Formula, Symmetry, System, Theory, Remark, Result
PdSeS (010) surface, "Pca21, #29", 17.1-Å-thick slab, SCAN, doubtful: it includes the strain energy of another functional's geometry, surface energy 0.89 J/m2
GeSn5N8, "Pm, #6", -, DFT-PBEsol, doubtful: the gap is so narrow that the bands may be inverted, hole mass (harmonic mean over directions) 2.151 m_e
Co3Ag3Cu3In2Pd, "P3m1, #156", -, MS2, -, density of states within about 0.4 eV of the Fermi level 0.461 states/eV per atom; spin polarisation near the Fermi level -28.20 %; largest spin moment on one atom 1.844 μB
Nb8Ni2SnSi, P422, -, SevenNet-0 (machine-learned potential), -, volume 17.0 Å³/atom
GeSi5, "P3m1, #156", "neutral Vac_Si (site 4 of 10), 48-site supercell, μ_Si at the Si-rich limit", DFT-PBE, -, defect formation energy 2.80 eV
lanthanum nickel borocarbide (100) surface, "I4/mmm, #139", 3.8-Å-thick slab, SevenNet-0 (machine-learned potential), -, surface energy 1.24 J/m2
cubic strontium titanium trioxide, "Pm-3m, #221", "Ta_Ti, site fraction 1/8", DFT (r2SCAN), doubtful, substitution energy 0.70 eV
C2As2Te, "P-3m1, #164", "Se_Te, site fraction 1/7", DFT (LDA), -, density of states within about 0.4 eV of the Fermi level 0.251 states/eV per atom